TiNbWAl9 (Fmm2); GGA-PBEsol; B0 134 GPa
Ga2AlBN4 (P-42m); LDA; B0 247 GPa
BaPBiO6 (P312); GGA-PBEsol; B0 100 GPa
Cu3Ge (Pm-3m); LDA; B0 162 GPa
WRuIrRh (Pmmm); SevenNet-0 (machine-learned potential); B0 292 GPa
NbCo3Si4 (R3); GGA-PBEsol; B0 193 GPa
ZrTaGa (Imma); GGA-PBEsol; B0 147 GPa
KLiCdO2 (P3m1); GGA-PBEsol; B0 64 GPa
BaPd2Ga (R-3m); GGA-PBEsol; B0 60 GPa
MgZnPt2O6 (R3); MACE-MPA-0 (machine-learned potential); B0 182 GPa
Sr4PbO5 (I4); GGA-PBEsol; B0 90 GPa
MgAu2ZnAl (P3m1); HSE; B0 93 GPa
RbPtO6I (P312); MACE-MPA-0 (machine-learned potential); B0 44 GPa
Sr3Ca3SnS8 (R-3m); PET-OMAD-S (machine-learned potential); B0 49 GPa
Na2BaSrP2 (P-4m2); GGA-PBEsol; B0 33 GPa
Ga6AsP3Sb2 (P1); PET-MAD-S 1.6+D3(BJ) (machine-learned potential); B0 67 GPa
Ta3W5 (Im-3m); PET-OMAD-S (machine-learned potential); B0 250 GPa
KLi2As (R3m); GGA-PBEsol; B0 21 GPa
AlInN2 (Pmc21); r²SCAN; B0 173 GPa
Cu2AgB (R3m); GGA-PBEsol; B0 145 GPa
Hf3Cu (P4/mmm); GGA-PBEsol; B0 124 GPa
Y3RuAl3Sn2 (P-62m); GGA-PBEsol; B0 87 GPa
ScTi5 (P-62m); HSE; B0 110 GPa
CaTiCu2Ge (I-4m2); GGA-PBEsol; B0 92 GPa